Compound, Space group, Case, Functional, Remark, Result
AuCu6Sn5, Pm, "Ge substituting for Sn (site 4 of 5), 1 in 10", PBEsol, -, density of states N(E) averaged over approximately EF ± 0.4 eV 0.326 states/eV per atom
Hf3Zr3Zn2O2, "Cm, no. 8", -, AM05, -, density of states N(E) averaged over approximately EF ± 0.4 eV 0.670 states/eV per atom
Hf2VZn, "P4/mmm, no. 123", "neutral Zn on the vanadium site (Zn_V), simulation box of 32 atoms", PBEsol, doubtful, density of states N(E) averaged over approximately EF ± 0.4 eV 1.206 states/eV per atom; spin polarization around the Fermi energy -1.97 %; net spin magnetisation per cell 1.747 μ_B; maximum local spin moment 0.911 μ_B
Sr2Zn6Sn3, "P31m, no. 157", "neutral Sr on the Sn site (SrSn), simulation box of 33 atoms", r2SCAN, -, density of states N(E) averaged over approximately EF ± 0.4 eV 0.248 states/eV per atom
RhPd2Cu5, "I4/mmm, no. 139", -, r2SCAN+SOC, -, density of states N(E) averaged over approximately EF ± 0.4 eV 0.871 states/eV per atom
Au3Cu5Sn8, "P-3m1, no. 164", "neutral Cu on the Au site (CuAu) (site 1 of 2), simulation box of 48 atoms", SG4, -, density of states N(E) averaged over approximately EF ± 0.4 eV 0.350 states/eV per atom
Mg3YPd4, "P4/mmm, no. 123", "neutral vacancy on the Y sublattice (VY), simulation box of 32 atoms", mBEEF, -, density of states N(E) averaged over approximately EF ± 0.4 eV 0.366 states/eV per atom
TaNb2MoS8, "Pmm2, no. 25", "neutral vacancy on the S sublattice (VS) (site 1 of 4), simulation box of 24 atoms", r2SCAN+D3(BJ), "doubtful: the average over energy may be far from the value at the Fermi level itself, and can even change the other way", density of states N(E) averaged over approximately EF ± 0.4 eV 0.494 states/eV per atom